Computed values

1. orthorhombic Sr3Ru2O7 (space group Cmc21): r2SCAN (remark: the magnetic order is undecided) net moment 0.33 μB per atom